ωB97X-D3(BJ) gives the gas-phase protolysis Ru(C2H5)Cp(CO)2 + HBr → RuCpBr(CO)2 + C2H6 an entropy change at 298 K and 1 bar from the separated reactants to the singlet activated complex of step 2 of 2 of -135.5 J/(mol K) and a change in zero-point energy from the free reactants to the transition state of step 2 of 2 on the singlet surface of 10.9 kJ mol⁻¹.

ωB97X-D3(BJ) gives the gas-phase ligand exchange NbH3Cp2 + AlH3 → NbH4Cp + AlH2Cp an entropy change at 298 K and 1 bar from the separated reactants to the singlet activated complex of step 1 of 2 of -148.1 J/(mol K) and a change in zero-point energy from the free reactants to the transition state of step 1 of 2 on the singlet surface of 9.1 kJ mol⁻¹.